DFT results

compound, case, method, remark, initial-state O 1s binding-energy shift (relative to its element's mean in the defect-free film) [eV], initial-state O 1s binding-energy shift (relative to the same atom without the defect) [eV]
amorphous InGaZnO4 (a-InGaZnO4), "O atom (bonded to 1 In and 3 Zn; to 1 In and 2 Zn without the defect; 2.60 Å from the defect) at interstitial H (charge -1; as H on metal; nearest metals Zn at 1.8 Å, Ga at 1.8 Å, In at 2.1 Å, In at 2.7 Å and Zn at 3.1 Å)", r²SCAN, "not checked against measurements; a learned potential made the glass; usually not the lowest form at this charge; without the cell's charged background, about 0.2 eV higher per unit of positive charge; with the core hole its sign may differ", -0.75, -0.07